Calculated properties

Calculations on the etch step (*O)3Si(OH) + HF(g) → (*O)3SiF + H2O(g) (HF replacing OH) on α-quartz SiO2(10-10) with 7.6 vicinal silanols per nm² (1.31 nm² surface cell) with HSE06-D3(BJ)//r2SCAN+rVV10 with a ωB97M-V cluster correction (remark: r2SCAN+rVV10 missed its lab check on barriers) yield an activation barrier (from the adsorbed state) of 1.29 eV, a transition-state energy (relative to the separated reactants) of 0.68 eV and a reverse barrier (from the adsorbed products) of 1.41 eV.